| Compound | Case | Method | Remark | Result |
|---|---|---|---|---|
| thermal ALD cycle ScI3 → purge → AlCl3 → purge → H2 → purge for Al3Sc on the Al/Sc-terminated (111) surface of Al3Sc | doses: 10 Pa for 2 s then 100 Pa for 10 s then 100 Pa for 10 s, with 5 s purges | a mean-field microkinetic model on r2SCAN+rVV10//rev-vdW-DF2 (worse than guessing on published processes) | this model missed its lab check; saturation is unsure, as dense layers rebuild the surface; etching; that may be false, as this functional puts deposition too far uphill | net Al gain per ALD cycle at a substrate temperature of 400 °C -0.99 atoms/nm²; net Sc gain per ALD cycle at a substrate temperature of 400 °C -0.33 atoms/nm² |
| thermal ALD of Al3Ti on Al-terminated Al3Ti(110) from Ti(N(CH3)2)2Cl2, then Al(CH3)2Cl, then H2 | doses: 10 Pa for 2 s then 100 Pa for 10 s then 100 Pa for 10 s, with 5 s purges | a mean-field microkinetic model on rev-vdW-DF2 (worse than guessing on published processes) | this model missed its lab check; growth from the precursor alone may be false; the model has no sink for the precursor's carbon, so any that stays limits growth; saturation is unsure, as dense layers rebuild the surface; no growth of Al3Ti, with solid TiC favoured; that may be false, as this functional puts deposition too far uphill | net Al gain per ALD cycle at a substrate temperature of 100 °C 0.00 atoms/nm²; net Ti gain per ALD cycle at a substrate temperature of 100 °C 0.00 atoms/nm²; net Al gain per ALD cycle at a substrate temperature of 200 °C -0.040 atoms/nm²; net Ti gain per ALD cycle at a substrate temperature of 200 °C -0.013 atoms/nm² |
| thermal ALD of CoAl on Al/Co-terminated CoAl(110) from Co(acac)3, then Al(CH3)3, then H2 | doses: 10 Pa for 2 s then 100 Pa for 10 s then 100 Pa for 10 s, with 5 s purges, acac: acetylacetonate | a mean-field microkinetic model on rev-vdW-DF2 (worse than guessing on published processes) | this model missed its lab check; the model has no sink for the precursor's carbon, so any that stays limits growth; no growth of CoAl, with solid C favoured; that may be false, as this functional puts deposition too far uphill; not yet steady | net Al gain per ALD cycle at a substrate temperature of 200 °C 0.013 atoms/nm²; net Co gain per ALD cycle at a substrate temperature of 200 °C 0.00 atoms/nm² |
| thermal ALD of Al3Ta on Al-terminated Al3Ta(110) from Ta((CH3)3CN)(N(CH3)2)3, then Al(CH3CH(CH2)CH3)3 | doses: 10 Pa for 2 s then 100 Pa for 10 s, with 5 s purges | a mean-field microkinetic model on optB88-vdW//rev-vdW-DF2 (worse than guessing on published processes) | this model missed its lab check; growth from the precursor alone may be false; the model has no sink for the precursor's carbon, so any that stays limits growth; saturation is unsure, as dense layers rebuild the surface; no growth of Al3Ta, with solid AlN favoured; that may be false, as this functional puts deposition too far uphill; the co-reactant alone keeps depositing its own metal; not yet steady | net Al gain per ALD cycle at a substrate temperature of 100 °C 0.012 atoms/nm²; net Ta gain per ALD cycle at a substrate temperature of 100 °C 0.00 atoms/nm² |
| thermal ALD of TiAl on Al-terminated γ-TiAl(110) from Ti(CH3)Cl3, then Al(CH3CH(CH2)CH3)3 | doses: 10 Pa for 2 s then 100 Pa for 10 s, with 5 s purges | a mean-field microkinetic model on rev-vdW-DF2 (worse than guessing on published processes) | this model missed its lab check; growth from the precursor alone may be false; the model has no sink for the precursor's carbon, so any that stays limits growth; saturation is unsure, as dense layers rebuild the surface; growth, off the film's composition, with solid TiC favoured; the co-reactant alone keeps depositing its own metal; the precursor alone deposits more if its residues can form a compound; the cycles swing, perhaps falsely, and their mean is taken | net Al gain per ALD cycle at a substrate temperature of 200 °C 3.0 atoms/nm²; net Ti gain per ALD cycle at a substrate temperature of 200 °C 1.2 atoms/nm² |
| thermal ALD of RhAl on Al/Rh-terminated RhAl(110) from RhF6, then Al(N(CH3)2)3, then H2 | doses: 10 Pa for 2 s then 100 Pa for 10 s then 100 Pa for 10 s, with 5 s purges | a mean-field microkinetic model on r2SCAN+rVV10//rev-vdW-DF2 (worse than guessing on published processes) | this model missed its lab check; saturation is unsure, as dense layers rebuild the surface; growth, off the film's composition, with solid AlF3 favoured; the co-reactant alone keeps depositing its own metal | net Al gain per ALD cycle at a substrate temperature of 300 °C -0.013 atoms/nm²; net Rh gain per ALD cycle at a substrate temperature of 300 °C 2.8 atoms/nm² |
| thermal ALD of IrAl on Al/Ir-terminated IrAl(110) from Ir(C2H4)2Cp, then AlH(CH3)2 | doses: 10 Pa for 2 s then 100 Pa for 10 s, with 5 s purges | a mean-field microkinetic model on optB88-vdW//rev-vdW-DF2 (worse than guessing on published processes) | this model missed its lab check; the model has no sink for the precursor's carbon, so any that stays limits growth; no growth of IrAl, with solid C favoured; that may be false, as this functional puts deposition too far uphill; not yet steady | net Al gain per ALD cycle at a substrate temperature of 100 °C 0.00 atoms/nm²; net Ir gain per ALD cycle at a substrate temperature of 100 °C 0.00 atoms/nm² |
| NiAl thermal ALD with alternating Ni(CH$_{2}$CHCH$_{2}$)$_{2}$ and Al(C$_{2}$H$_{5}$)$_{3}$ pulses, Ni(CH$_{2}$CHCH$_{2}$)$_{2}$ first, on NiAl(110) with mixed Al–Ni termination | doses: 10 Pa for 2 s then 100 Pa for 10 s, with 5 s purges | a mean-field microkinetic model on optB88-vdW//rev-vdW-DF2 (worse than guessing on published processes) | this model missed its lab check; growth from the precursor alone may be false; the model has no sink for the precursor's carbon, so any that stays limits growth; no growth of NiAl, with solid C favoured; that may be false, as this functional puts deposition too far uphill; the precursor alone deposits more if its residues can form a compound; not yet steady | net Al gain per ALD cycle at a substrate temperature of 300 °C 0.00 atoms/nm²; net Ni gain per ALD cycle at a substrate temperature of 300 °C 0.00 atoms/nm² |